Calculated properties

Calculations on Pb3CdTe4 [Pmmm] (ε_biax = -1% in the (001) plane) with GFN1-xTB (tight binding) yield an energy relative to the unstrained cell of 2.853 meV/atom and a mean in-plane stress, positive in tension of -1.457 GPa.
Calculations on CMo2 [P-3m1] (ε_biax = +0.75% in the (10-10) plane) with PET-OMAD-S (machine-learned potential) yield an energy relative to the unstrained cell of 1.879 meV/atom and a mean in-plane stress, positive in tension of 3.358 GPa.
With DFT (r2SCAN), we obtain for AlScN2 [C2/m] (ε_biax = +3% in the (100) plane) an energy relative to the unstrained cell of 29.49 meV/atom and a mean in-plane stress, positive in tension of 14.92 GPa.
With r2SCAN+rVV10, we obtain for BiSbSeTe2 [P2/m] (under uniaxial strain of +1.5% in the [010] direction, other dimensions fixed) an energy relative to the unstrained cell of 1.742 meV/atom and a uniaxial stress, positive in tension of 1.143 GPa.
Calculations on Mo3WO12 [P1] (ε_biax = +1.5% in the (001) plane) with DFT-PBEsol yield an energy relative to the unstrained cell of 1.134 meV/atom and a mean in-plane stress, positive in tension of 0.637 GPa.
With GFN1-xTB (tight binding), we obtain for zinc-blende BP [F-43m] (+3% shear strain between [110] and [001]) an energy relative to the unstrained cell of 5.332 meV/atom and a shear stress of 4.763 GPa.
With PET-OMat-S (machine-learned potential), we obtain for w-BN [P63mc] (+0.75% shear strain between [11-20] and [1-100]) an energy relative to the unstrained cell of 0.379 meV/atom and a shear stress of 2.782 GPa.
Calculations on InGaS2 [R3m] (-2% biaxial strain in the (0001) plane) with SevenNet-l3i5+D3(BJ) (machine-learned potential) yield an energy relative to the unstrained cell of 7.007 meV/atom and a mean in-plane stress, positive in tension of -2.456 GPa.